DFT results

Task: estimate the r2SCAN shifted to the HSE06 gap result for SrAg$_2$TiF$_8$ [P2/m, No. 10].
Answer: n$_∞$ 1.64, optical permittivity ε$_{opt}$ 2.68, n at 589 nm 1.67, long-wavelength Δn 0.063, Δn at 589 nm 0.076 and Abbe number (ν$_d$) 25

Task: estimate the r2SCAN+rVV10 shifted to the HSE06 gap result for CuP4S3Br [P-1].
Answer: n$_∞$ 2.43, optical permittivity ε$_{opt}$ 5.89, n at 589 nm 2.57, long-wavelength Δn 0.213, Δn at 589 nm 0.259 and Abbe number (ν$_d$) 12

Q: What does r2SCAN+rVV10 shifted to the HSE06 gap give for AmCl$_4$ [P-1, No. 2]?
A: The n$_∞$ is 1.90, the optical permittivity ε$_{opt}$ is 3.60, the n at 589 nm is 1.97, the long-wavelength Δn is 0.335, the Δn at 589 nm is 0.396 and the photon energy at which the direct absorption coefficient reaches 1 μm⁻¹ is 2.76 eV.

Q: What does r2SCAN shifted to the HSE06 gap with spin–orbit coupling give for BiAlBr$_6$ [P-1, No. 2]?
A: The n$_∞$ is 2.08, the optical permittivity ε$_{opt}$ is 4.33, the n at 589 nm is 2.21, the long-wavelength Δn is 0.047, the Δn at 589 nm is 0.067 and the Abbe number (ν$_d$) is 9.2.

Q: What does r2SCAN shifted to the HSE06 gap give for RbHg$_3$F$_7$ [C2/m, No. 12]?
A: The n$_∞$ is 1.69, the optical permittivity ε$_{opt}$ is 2.86, the n at 589 nm is 1.72, the long-wavelength Δn is 0.044, the Δn at 589 nm is 0.053 and the Abbe number (ν$_d$) is 27.

Task: estimate the r2SCAN+rVV10 shifted to the HSE06 gap result for CH5B9Br5Cs [P4/nmm].
Answer: n$_∞$ 1.81, optical permittivity ε$_{opt}$ 3.27, n at 589 nm 1.84, long-wavelength Δn 0.006, Δn at 589 nm 0.008 and Abbe number (ν$_d$) 36

Task: estimate the r2SCAN shifted to the HSE06 gap result for Ca$_2$PaNpO$_8$ [P2/m, No. 10].
Answer: n$_∞$ 2.34, optical permittivity ε$_{opt}$ 5.46, n at 589 nm 2.52, long-wavelength Δn 0.329, Δn at 589 nm 0.432 and photon energy at which the direct absorption coefficient reaches 1 μm⁻¹ 2.39 eV

Q: What does r2SCAN shifted to the HSE06 gap give for BaBeUN$_3$ [P2$_1$/m, No. 11]?
A: The n$_∞$ is 2.42, the optical permittivity ε$_{opt}$ is 5.85, the n at 589 nm is 2.56, the long-wavelength Δn is 0.212, the Δn at 589 nm is 0.234 and the photon energy at which the direct absorption coefficient reaches 1 μm⁻¹ is 2.44 eV.